1. In5Al2P5As2 (space group #44): DFT-HSE06 calculated E_g 1.5 eV
2. Mn3CoNi4 (space group #123), +1.5% biaxial strain in the (001) plane: MEAM (force field) strain energy per atom 3.060 meV atom⁻¹, mean biaxial stress (tension positive) 2.762 GPa